DFT results

1. V3Cr3RhGa (space group R3): r2SCAN mean nearest-neighbour distance 2.386 angstrom, length of lattice vector a 6.599 angstrom, lattice parameter c 8.060 angstrom, ⟨dNN⟩ (Cr site, 14-fold coordination) 2.706 angstrom
2. BaMoO₄ (barium molybdenum oxide) (space group I4₁/a, no. 88), under an applied pressure of 16 GPa: TASK (remark: doubtful) direction-averaged hole mass mh (harmonic mean) 2.460 m₀
3. Mn-W compound MnW₅ (space group Cmmm, no. 65), AFM, alternating (001) planes: PBEsol volume per atom 14.9 A^3/atom
4. MgCdZn₄O₆ (magnesium cadmium zinc oxide) (space group P3, no. 143), (0001) plane strained biaxially by +1.5%: MACE-MPA-0 (machine-learned potential) volume per atom 13.2 A^3/atom
5. InGa₂BP₄ (space group Pm, no. 6): PET-OMAD-S (machine-learned potential) energy relative to the Amm2 ordering -22.83 meV/atom
6. Rh21NiPt2 (space group Immm): r2SCAN formation energy from the elements 0.00 eV/atom
7. LaCoZn3 (space group Pm-3m), at 5 GPa: PBEsol magnetic moment per atom 0.00 μB/atom
8. LaY4 (space group Cmmm): rVV10 (remark: doubtful: it includes the strain energy of another functional's geometry) energy difference ΔE with respect to the R-3m phase 12.33 meV/atom
9. Cd₅S₂Se₂Te (space group P1, no. 1): PBEsol compression modulus 49 GPa
10. Sc₂Cu₆Ge (scandium copper germanide) (space group C2/m, no. 12), +1.5% axial strain in the [100] direction: r2SCAN longest Sc–X distance (X = first-shell neighbor) 3.465 angstrom, average transverse strain -0.459 %
11. W-Mo compound WMo₅ (space group P-3m1, no. 164): r2SCAN volume per atom 15.7 A^3/atom
12. V-Hg compound VHg (space group P2₁/m, no. 11), lattice parameters set to VAu values: PBEsol calculated VBM–CBM gap 0.00 eV
13. Li₂CoCrO₄ (lithium cobalt chromium oxide) (space group C2/m, no. 12), +1% axial strain in the [001] direction: PBEsol magnetic moment per atom 0.00 μB/atom
14. Cu3HgZn (space group C2/c): BEEF-vdW (remark: doubtful: it includes the strain energy of another functional's geometry) formation energy from the elements 0.16 eV/atom
15. B2NAs (space group P3m1): r2SCAN (remark: doubtful: it includes the strain energy of another functional's geometry) formation energy from the elements 0.31 eV/atom
16. C₁₀H₈N₂S (space group P-1, no. 2), under an applied pressure of 1.5 GPa: r2SCAN+D3(BJ) calculated Eg^dir 3.306 eV